crystal	theory	γ_int [J/m²]
NbIr3 deposited on ZnS(110)	r2SCAN	1.90
TiC deposited on Si(110)	r2SCAN	0.59